DFT (r2SCAN) gives substitutional N on the O site in amorphous In-Zn-O (In:Zn = 1:5) (oxygen site, original nearest neighbors: Zn 1.94 Å, In 2.09 Å, In 2.25 Å) (remark: a learned potential made the glass; not checked against measurements, and a related check on crystals missed; a single hole may be bound too weakly; one site in one model; may include the glass's own relaxation) a correlation energy U of -0.36 eV.
DD-PBE0 predicts that nitrogen incorporated in place of oxygen in a low-density amorphous InGaZnO4 network (mass density 5.24 g/cm³) (oxygen site, original nearest neighbors: Ga 1.87 Å, In 2.11 Å, In 2.15 Å) (remark: a learned potential made the glass; not checked against measurements, and a related check on crystals missed; a single hole may be bound too weakly; one site in one model) has a correlation energy U of -0.34 eV.
DFT (r2SCAN) predicts that interstitial H near the interface of SiO2 on the polar faces of 4H-SiC (4.1 Å into the amorphous SiO2 from interface 2, the C face, (000-1), of 4H-SiC against SiO2, bonded to 1 O at charge +1, bonded to 1 Si at charge -1) (remark: one site in one model; the same calculation in HSE06 missed its lab check) has a U_eff (q = 0) of -1.52 eV.
HISS gives self-trapped holes (a peroxide at charge +2) in amorphous In-Ga-Zn oxide (In:Ga:Zn = 1:3:6) (on atoms within a few Å of an O site at the top of the valence band, originally bonded to Ga at 1.87 Å, Zn at 1.94 Å, Zn at 1.95 Å, Zn at 2.24 Å) (remark: a learned potential made the glass; not checked against measurements, and a related check on crystals missed; a single hole may be bound too weakly; one site in one model) a correlation energy U of -0.97 eV.
TASK predicts that a Si vacancy near the HfO2/Si(001) interface (0.3 Å into the Si from interface 1, the upper (001) face of Si against HfO2, at a site bonded to 2 O + 2 Si) (remark: one site in one model; includes a wider rearrangement of the stack; not converged with the cell's size; the same calculation in HSE06 missed its lab check) has a U_eff (q = -1) of -0.31 eV and a U_eff (q = -2) of 0.64 eV.
hybrid DFT (HSE06) gives substitutional N on the O site in amorphous In-Zn-O (In:Zn = 1:2) (in place of an O atom that was bonded to two Zn (1.96, 2.03 Å) and two In (2.06, 2.46 Å)) (remark: a learned potential made the glass; not checked against measurements, and a related check on crystals missed; a single hole may be bound too weakly; one site in one model) a correlation energy U of -0.22 eV.
TASK predicts that O vacancy near the amorphous HfO2/amorphous SiO2 interface (mixed Hf/Si coordination (1 Hf, 1 Si), 0.3 Å inside a-HfO2 from interface 1) (remark: one site in one model; a lower structure may be missing; the same calculation in HSE06 missed its lab check) has a U_eff (q = +1) of -1.88 eV.
hybrid DFT (HSE06) predicts that N_O in amorphous In-Ga-Zn-O (In:Ga:Zn = 2:3:1) (first shell of the O site before the defect is introduced: Ga at 1.98 Å, In at 2.14, 2.20 and 2.28 Å) (remark: a learned potential made the glass; not checked against measurements, and a related check on crystals missed; a single hole may be bound too weakly; one site in one model) has a correlation energy U of -1.26 eV.
HISS predicts that amorphous indium gallium oxide (In:Ga = 2:1 in atomic ratio) with interstitial oxygen (at a site where it rests at charge 0 as a peroxide ion, with O bonded to In at 2.18 Å, In at 2.23 Å, In at 2.26 Å, and O bonded to In at 2.17 Å, In at 2.43 Å, In at 2.56 Å) (remark: a learned potential made the glass; not checked against measurements, and a related check on crystals missed; a single hole may be bound too weakly; one site in one model) has a correlation energy U of -1.12 eV.
HSE06 (relaxed in HSE06) predicts that a +2 charged peroxide defect (self-trapped holes) in amorphous indium gallium zinc oxide (In:Ga:Zn = 3:1:2) (mean value for sites at the upper edge of the valence band) (remark: a learned potential made the glass; not checked against measurements, and a related check on crystals missed) has a correlation energy U of -0.48 eV.
hybrid DFT (HSE06) gives oxygen interstitial (O_i) in a-In-Ga-Zn-O with In:Ga:Zn = 2:1:1 (at a site where it rests at charge 0 as a peroxide ion, with O bonded to Ga at 1.87 Å, In at 2.22 Å, and O bonded to Zn at 2.12 Å, In at 2.13 Å, In at 2.50 Å) (remark: a learned potential made the glass; not checked against measurements, and a related check on crystals missed; a single hole may be bound too weakly; one site in one model; includes a lasting rearrangement of the glass) a correlation energy U of -0.62 eV.
hybrid DFT (HSE06) predicts that N_O in amorphous In-Ga-Zn-O (In:Ga:Zn = 3:1:1) (at an O position whose bonds measured 1.91 and 1.94 Å to Zn and 2.10 Å to In before the defect was introduced) (remark: a learned potential made the glass; not checked against measurements, and a related check on crystals missed; a single hole may be bound too weakly; one site in one model; may include the glass's own relaxation; includes a lasting rearrangement of the glass) has a correlation energy U of 0.99 eV.
HISS predicts that an O vacancy near the interfaces of HfO2 over SiO2 on Si(001) (0.2 Å into the Si from interface 4, the lower (001) face of Si against SiO2, at a site bonded to 2 Si) (remark: one site in one model; the same calculation in HSE06 missed its lab check) has a U_eff (q = -1) of -1.29 eV.
DFT (r2SCAN) predicts that a vacant Si site near the interface between a pseudomorphic Si0.75Ge0.25 layer and its Si(001) substrate (0.7 Å into the Si from interface 1, at a site bonded to 4 Si) (remark: one site in one model; a nearby site is lower; a lower state of another sort isn't counted; the same calculation in HSE06 missed its lab check) has a U_eff (q = +1) of 0.11 eV, a U_eff (q = 0) of 0.43 eV and a U_eff (q = -1) of 0.05 eV.
TASK gives As on Ga's site near the interface of Al2O3 on As-terminated In0.5Ga0.5As(001) (8.4 Å into the In0.5Ga0.5As from interface 2, the lower As-terminated (001) face of In0.5Ga0.5As against Al2O3, at a site bonded to 4 As) (remark: one site in one model; the same calculation in HSE06 missed its lab check) a U_eff (q = +1) of 0.32 eV.
DFT (r2SCAN) predicts that a +2 charged peroxide defect (self-trapped holes) in amorphous indium gallium zinc oxide (In:Ga:Zn = 1:3:2) (on atoms within a few Å of an O site at the VBM, initially bonded to Ga (1.84 Å), Ga (1.86 Å) and Zn (1.97 Å)) (remark: a learned potential made the glass; not checked against measurements, and a related check on crystals missed; a single hole may be bound too weakly; one site in one model; the holes would rather be in the valence band) has a correlation energy U of 0.13 eV.